Calculated properties

We ran LDA on InGa2PAs2 (space group No. 156) and found that its volume is 23 Å³ per atom.
When YTiNO2 (space group No. 24) is calculated with GGA-PBEsol, the volume is 11 Å³ per atom.
We ran PET-MAD-S 1.6 (machine-learned potential) on CdMg3S2Te2 (space group No. 6) ((001) in-plane biaxial strain of +1.5%) and found that its volume is 29 Å³ per atom.
When Ni5Al3 (space group Cmmm) (+3% biaxial strain in the (010) plane) is calculated with EAM (force field), the volume is 11 Å³ per atom.
We ran GGA-PBEsol on Cs2Sr2PAs (space group P4mm) and found that its volume is 39 Å³ per atom.
We ran GGA-PBEsol on NaGeSb (space group No. 156) and found that its volume is 27 Å³ per atom.
When NaGeH (space group No. 11) is calculated with GGA-PBEsol, the volume is 17 Å³ per atom.
We ran r2SCAN+SOC on LaIn2BiTe3S (space group Pm) and found that its volume is 35 Å³ per atom.